Calculated properties

r²SCAN+rVV10 run on BaH2Rh [P4/mmm, #123] finished: largest plasma energy ħω_p along any direction = 5.99 eV, plasma frequency anisotropy (ω_p,max − ω_p,min) = 3.62 eV
r²SCAN+rVV10 run on Lu2Ni2Pb [Cmmm, #65] finished: largest plasma energy ħω_p along any direction = 5.34 eV, plasma frequency anisotropy (ω_p,max − ω_p,min) = 3.22 eV
r²SCAN+rVV10 run on K2Mo3As3 [P-6m2] finished: largest plasma energy ħω_p along any direction = 2.65 eV, plasma frequency anisotropy (ω_p,max − ω_p,min) = 1.94 eV
r²SCAN+rVV10 run on AsNdOPt [P4/nmm, #129] finished: largest plasma energy ħω_p along any direction = 5.26 eV, plasma frequency anisotropy (ω_p,max − ω_p,min) = 4.55 eV
r²SCAN+rVV10 run on Pd3S [Cmcm, #63] finished: largest plasma energy ħω_p along any direction = 3.54 eV, plasma frequency anisotropy (ω_p,max − ω_p,min) = 1.52 eV
r²SCAN+rVV10 run on Ni2SbTe2 [P-3m1, #164] finished: largest plasma energy ħω_p along any direction = 5.19 eV, plasma frequency anisotropy (ω_p,max − ω_p,min) = 2.92 eV
r²SCAN+rVV10 run on Au3K2 [Immm, #71] finished: largest plasma energy ħω_p along any direction = 5.13 eV, plasma frequency anisotropy (ω_p,max − ω_p,min) = 2.63 eV
r²SCAN+rVV10 run on CrB-type NbB [Cmcm] finished: largest plasma energy ħω_p along any direction = 5.31 eV, plasma frequency anisotropy (ω_p,max − ω_p,min) = 1.09 eV
r²SCAN+rVV10 run on 4Hb-S2Ta finished: largest plasma energy ħω_p along any direction = 4.26 eV, plasma frequency anisotropy (ω_p,max − ω_p,min) = 3.28 eV
r²SCAN+rVV10 run on HgGa3 [R-3m] finished: largest plasma energy ħω_p along any direction = 8.66 eV, plasma frequency anisotropy (ω_p,max − ω_p,min) = 1.40 eV
r²SCAN+rVV10 run on Ac3F2Si3 [Cmcm, #63] finished: largest plasma energy ħω_p along any direction = 3.31 eV, middle plasma frequency divided by the lowest = 3.7
r²SCAN+rVV10 run on LuB2C [Pbam] finished: largest plasma energy ħω_p along any direction = 4.99 eV, plasma frequency anisotropy (ω_p,max − ω_p,min) = 1.57 eV
r²SCAN+rVV10 run on Ag6Sr5Te2 [R-3m, #166] finished: largest plasma energy ħω_p along any direction = 4.48 eV, plasma frequency anisotropy (ω_p,max − ω_p,min) = 3.95 eV